- C54-Si2Ti, (001)-oriented surface, 10.6 Å thick film: PBE computed band gap 0.00 eV; vs measured: bulk Si2Ti (face-centred orthorhombic, Fddd): band gap = 0 eV (a metal, no gap)
- SiTa (space group P63/mmc, No. 194), (0001)-oriented surface, 19.7 Å thick film: PET-OMat-S (machine-learned potential) γ_surf 1.36 J/m2
- HfO4V (space group P-421m, No. 113), (100)-oriented surface, 4.7 Å thick film: PBEsol mean distance to the closest neighbouring atom 1.832 angstrom, film thickness (nucleus to nucleus) 4.333 angstrom, shortest interatomic distance d_min 1.768 angstrom
- Al4As3Sb (space group Cm): GFN1-xTB (tight binding) V/N 22.5 A^3/atom
- Al3P2As (space group P3m1), (11-20) surface, 7.9 Å film: AM05 (remark: doubtful: it includes the strain energy of another functional's geometry) γ_surf 0.87 J/m2
- Cu3InO2 (space group P2, No. 3), (100)-oriented surface, 9.1 Å thick film: MACE-MPA-0 (machine-learned potential) γ_surf 0.42 J/m2
- AlBiO3 (space group R-3, No. 148), (11-20)-oriented surface, 5.0 Å thick film: HSE03 electron affinity (EA) 2.90 eV
- AlGa2PSb2 (space group P3m1, No. 156), neutral Al on the Sb site (AlSb) (next to 1 Al and 3 Ga), 24 atoms per supercell: r2SCAN average outward movement of the atoms coordinating the defect site -0.074 angstrom, largest displacement of a host atom 0.116 angstrom